DFT results

When CoPtO₄ (I4₁md, No. 109) (spins ferromagnetic) is calculated with r²SCAN, the calculated band-gap energy is 0.00 eV. We ran r²SCAN on C₁₅H₁₀Se₂ (P1̄, No. 2) (remark: doubtful: it includes the strain energy of another functional's geometry) and found that its E_form is 0.04 eV per atom. When 1T-VS2 (P-3m1) (-0.5% biaxial strain in the (10-10) plane) is calculated with SCAN+rVV10, the calculated band-gap energy is 0.00 eV. When MgHgZn₂TeSe₃ (Cm, No. 8) (-1.5% biaxial strain in the (001) plane) is calculated with GGA-PBEsol, the directionally averaged hole effective mass (harmonic mean) is 0.198 m0, the E_strained − E_unstrained is 2.182 meV per atom and the direction-averaged in-plane stress σip (positive for tension) is -0.859 GPa. When Zr₆SnBi₂ (P6̄2m, No. 189) is calculated with r²SCAN, the stiffness matrix element C33 is 151.4 GPa, the stiffness matrix element C44 is 50.40 GPa, the νH is 0.319, the polycrystalline longitudinal elastic wave velocity vl is 4.454 km/s, the polycrystalline shear wave velocity is 2.296 km/s and the elastic Debye temperature θD is 266.4 K. We ran GGA-PBEsol on CsYMnCl₆ (P3̄1m, No. 162) (remark: doubtful) and found that its me* is 2.39 m0. We ran HSE06 on Li₃La₃Pd₂PtSi₃ (Imm2, No. 44) and found that its calculated Eg^dir is 0.634 eV. We ran rev-vdW-DF2 on Zr2SnSSe5 (Cm) (-0.8% biaxial strain in the (001) plane) and found that its E_strained − E_unstrained is 0.807 meV per atom and its direction-averaged in-plane stress σip (positive for tension) is -0.607 GPa. When Mg4SSe3 (Amm2) (+2.4% biaxial strain in the (001) plane) is calculated with HSE06, the me* is 0.22 m0. We ran r²SCAN on Be₂PN₃ (Cmc2₁, No. 36) and found that its directionally averaged hole effective mass (harmonic mean) is 0.963 m0. We ran PET-OMat-S (machine-learned potential) on ZnPb₂SnS₄ (C2/m, No. 12) (remark: doubtful: it relaxed to a cell whose proportions differ from the given one's by over 8%) and found that its E_form is -0.48 eV per atom. We ran r²SCAN+D3(BJ) on HfTiS₃Se (Pm, No. 6) and found that its B0 is 40 GPa. When Ag4TeSe2 (P1) is calculated with r²SCAN-L, the N(E) within ~0.4 eV of EF is 0.132 states/eV per atom. When BaZnPb₂ (I4/mmm, No. 139) (+1% uniaxial strain along [110]) is calculated with r²SCAN-L, the N(E) within ~0.2 eV of EF is 0.505 states/eV per atom. We ran PET-OMat-S (machine-learned potential) on TiTa₅Ge₃ (R3, No. 146) and found that its average volume per atom is 18.2 A^3/atom. When Sr₂Pd₄As₃ (I4̄m2, No. 119) (+0.5% biaxial strain in the (001) plane) is calculated with PET-OMat-S (machine-learned potential), the E_strained − E_unstrained is 0.331 meV per atom and the direction-averaged in-plane stress σip (positive for tension) is 0.502 GPa.